Simulation summary

When Y2Rh6BC (Fm-3m, cubic) is calculated with r²SCAN, the mean Bader basin volume (Y) is 13.2 Å³, the mean Bader basin volume (Rh) is 17.2 Å³, the mean Bader basin volume (B) is 6.9 Å³ and the mean Bader basin volume (C) is 7.5 Å³.

When Rb4BeAs2 (R-3m, rhombohedral) is calculated with r2SCAN+rVV10, the mean Bader basin volume (Rb) is 32.6 Å³, the mean Bader basin volume (Be) is 4.8 Å³ and the mean Bader basin volume (As) is 58.9 Å³.

We ran r²SCAN on Au2CuAl (C2/m, monoclinic) and found that its mean Bader basin volume (Au) is 21.1 Å³, its mean Bader basin volume (Cu) is 11.7 Å³ and its mean Bader basin volume (Al) is 6.6 Å³.

When Pb2Ga(SeO3)2BrF2 (P21) is calculated with r²SCAN, the mean Bader basin volume (Pb) is 22.3 Å³, the mean Bader basin volume (Ga) is 6.8 Å³, the mean Bader basin volume (Se) is 15.0 Å³, the mean Bader basin volume (Br) is 33.0 Å³, the mean Bader basin volume (O) is 13.9 Å³ and the mean Bader basin volume (F) is 14.6 Å³.

When Ba2CuAgN (P21/m, monoclinic) is calculated with r2SCAN+rVV10, the mean Bader basin volume (Ba) is 28.6 Å³, the mean Bader basin volume (Cu) is 19.6 Å³, the mean Bader basin volume (Ag) is 34.1 Å³ and the mean Bader basin volume (N) is 17.9 Å³.

When Er6Zn23 (Fm-3m, cubic) is calculated with r²SCAN, the mean Bader basin volume (Er) is 18.1 Å³ and the mean Bader basin volume (Zn) is 16.3 Å³.

We ran r²SCAN on Sr2NiPd4As3 (P-4m2, tetragonal) and found that its mean Bader basin volume (Sr) is 17.9 Å³, its mean Bader basin volume (Ni) is 14.9 Å³, its mean Bader basin volume (Pd) is 20.0 Å³ and its mean Bader basin volume (As) is 20.8 Å³.

We ran r²SCAN on K4Ac3BiO8 (R-3m, rhombohedral) and found that its mean Bader basin volume (K) is 20.3 Å³, its mean Bader basin volume (Bi) is 20.3 Å³, its mean Bader basin volume (Ac) is 22.5 Å³ and its mean Bader basin volume (O) is 17.7 Å³.

We ran r2SCAN+rVV10 on Ca2ScHfSb4 (P2/m, monoclinic) and found that its mean Bader basin volume (Ca) is 14.7 Å³, its mean Bader basin volume (Sc) is 12.3 Å³, its mean Bader basin volume (Hf) is 16.2 Å³ and its mean Bader basin volume (Sb) is 41.4 Å³.

When Mn2OF3 (Cmcm, orthorhombic) is calculated with r2SCAN+U, the mean Bader basin volume (Mn) is 8.9 Å³, the mean Bader basin volume (O) is 14.2 Å³ and the mean Bader basin volume (F) is 13.4 Å³.

When PbY2O2 (I4/mmm, tetragonal) is calculated with r²SCAN, the mean Bader basin volume (Pb) is 46.5 Å³, the mean Bader basin volume (Y) is 14.9 Å³ and the mean Bader basin volume (O) is 13.5 Å³.

When AgGa5Se8 (C2, monoclinic) is calculated with r²SCAN, the mean Bader basin volume (Ag) is 22.6 Å³, the mean Bader basin volume (Ga) is 14.9 Å³ and the mean Bader basin volume (Se) is 31.5 Å³.

We ran r²SCAN on Sc2Ru5InSi2 (P4/mbm, tetragonal) and found that its mean Bader basin volume (Sc) is 10.6 Å³, its mean Bader basin volume (Ru) is 19.7 Å³, its mean Bader basin volume (In) is 15.9 Å³ and its mean Bader basin volume (Si) is 9.8 Å³.

We ran r²SCAN on ScMgZn4 (F-43m, cubic) and found that its mean Bader basin volume (Sc) is 12.7 Å³, its mean Bader basin volume (Mg) is 6.6 Å³ and its mean Bader basin volume (Zn) is 19.7 Å³.

When monoclinic copper germanium sulphide is calculated with r²SCAN, the mean Bader basin volume (Cu) is 13.5 Å³, the mean Bader basin volume (Ge) is 13.7 Å³ and the mean Bader basin volume (S) is 23.0 Å³.

When C24H12I4N2 (P-1, triclinic) is calculated with r2SCAN+rVV10, the mean Bader basin volume (C) is 11.1 Å³, the mean Bader basin volume (H) is 7.2 Å³, the mean Bader basin volume (N) is 13.5 Å³ and the mean Bader basin volume (I) is 44.3 Å³.

We ran r²SCAN on VAu3Al (P-1, triclinic) and found that its mean Bader basin volume (V) is 11.3 Å³, its mean Bader basin volume (Au) is 21.3 Å³ and its mean Bader basin volume (Al) is 6.2 Å³.

When FrRb5Zn2O5 (Cm, monoclinic) is calculated with r²SCAN, the mean Bader basin volume (Fr) is 40.4 Å³, the mean Bader basin volume (Rb) is 26.1 Å³, the mean Bader basin volume (Zn) is 15.1 Å³ and the mean Bader basin volume (O) is 18.9 Å³.

We ran r²SCAN on La4PdZn3 (P4/mmm, tetragonal) and found that its mean Bader basin volume (La) is 24.8 Å³, its mean Bader basin volume (Pd) is 28.2 Å³ and its mean Bader basin volume (Zn) is 26.9 Å³.

When Ti3NbIn2N2 (P3m1, trigonal) is calculated with r²SCAN, the mean Bader basin volume (Ti) is 10.3 Å³, the mean Bader basin volume (Nb) is 15.0 Å³, the mean Bader basin volume (In) is 23.9 Å³ and the mean Bader basin volume (N) is 11.4 Å³.

We ran r²SCAN on BaIr2Ga3 (Cmcm, orthorhombic) and found that its mean Bader basin volume (Ba) is 25.6 Å³, its mean Bader basin volume (Ir) is 22.5 Å³ and its mean Bader basin volume (Ga) is 15.6 Å³.

We ran r²SCAN on Ni4SnSe8 (F-43m, cubic) and found that its mean Bader basin volume (Ni) is 11.0 Å³, its mean Bader basin volume (Sn) is 22.4 Å³ and its mean Bader basin volume (Se) is 26.5 Å³.

We ran r²SCAN on TiW (Cmmm, orthorhombic) and found that its mean Bader basin volume (Ti) is 10.8 Å³ and its mean Bader basin volume (W) is 21.3 Å³.

When Ca3Ni2Ga2 (Pbcm, orthorhombic) is calculated with r²SCAN, the mean Bader basin volume (Ca) is 15.1 Å³, the mean Bader basin volume (Ni) is 22.2 Å³ and the mean Bader basin volume (Ga) is 28.5 Å³.